Computed values

According to scalar-relativistic MP2, the scandium–tungsten neutral-atom pair in isolation (lowest potential curve found, separated-atom asymptote set to zero) (remark: not checked against measurements; lacks spin-orbit coupling, which matters here) has a potential energy of interaction with the atoms 1 Å apart of 129.9 eV, a potential energy of interaction with the atoms 1.1 Å apart of 79.28 eV, a potential energy of interaction with the atoms 1.2 Å apart of 48.01 eV and a potential energy of interaction with the atoms 1.3 Å apart of 27.86 eV.
At the B2GP-PLYP-D3(BJ)//ωB97X-D3(BJ) level, gaseous Ta(O)H2 (name: dihydridooxotantalum) (remark: not checked against measurements) shows a VIE of 8.40 eV, an adiabatic ionisation potential (AIP) of 8.05 eV and a vertical electron affinity of 0.91 eV.